First-principles data

compound & space group & case & method & strain-induced change in total energy [meV per atom] & applied uniaxial stress (σ > 0 for tension) [GPa] \\
\hline
SiGe & Cm & -1.5% uniaxial strain along [100] & PBEsol & 2.093 & -2.035 \\